Calculated properties

the gas-phase reaction Te(iPr)2 → Te(iPr) + iPr was studied in PBE0-D3(BJ), where its Te-C distance to the leaving ligand in the reactant equals 2.166 Å, its total Wiberg-Mayer bond order to the leaving ligand equals 0.94, its relaxed force constant of the bond that breaks equals 192 N/m, its Bader charge on the leaving ligand in the reactant equals -0.17 e and its electronic dissociation energy to unrelaxed fragments equals 263 kJ/mol.
the gas-phase reaction Te(nPr)Cl → TeCl + nPr was studied in PBE0-D3(BJ), where its Te-C distance to the leaving ligand in the reactant equals 2.143 Å, its total Wiberg-Mayer bond order to the leaving ligand equals 0.97, its relaxed force constant of the bond that breaks equals 200 N/m, its Bader charge on the leaving ligand in the reactant equals -0.14 e and its electronic dissociation energy to unrelaxed fragments equals 277 kJ/mol.
the gas-phase reaction TeMe(vinyl) → TeMe + vinyl was studied in PBE0-D3(BJ), where its Te-C distance to the leaving ligand in the reactant equals 2.083 Å, its total Wiberg-Mayer bond order to the leaving ligand equals 1.03, its relaxed force constant of the bond that breaks equals 247 N/m, its Bader charge on the leaving ligand in the reactant equals -0.32 e and its electronic dissociation energy to unrelaxed fragments equals 310 kJ/mol.
Within PBE0-D3(BJ), the gas-phase reaction TeH(CF3) → TeH + CF3 is found to have a Te-C distance to the leaving ligand in the reactant of 2.173 Å, a total Wiberg-Mayer bond order to the leaving ligand of 0.92, a relaxed force constant of the bond that breaks of 206 N/m, a Bader charge on the leaving ligand in the reactant of -0.32 e and an electronic dissociation energy to unrelaxed fragments of 244 kJ/mol.
the gas-phase reaction TeMeCl → TeCl + Me was studied in PBE0-D3(BJ), where its Te-C distance to the leaving ligand in the reactant equals 2.126 Å, its total Wiberg-Mayer bond order to the leaving ligand equals 1.00, its relaxed force constant of the bond that breaks equals 222 N/m, its Bader charge on the leaving ligand in the reactant equals -0.17 e and its electronic dissociation energy to unrelaxed fragments equals 282 kJ/mol.
the gas-phase reaction TeMe(tBu) → TeMe + tBu was studied in PBE0-D3(BJ), where its Te-C distance to the leaving ligand in the reactant equals 2.185 Å, its total Wiberg-Mayer bond order to the leaving ligand equals 0.91, its relaxed force constant of the bond that breaks equals 177 N/m, its Bader charge on the leaving ligand in the reactant equals -0.15 e and its electronic dissociation energy to unrelaxed fragments equals 251 kJ/mol.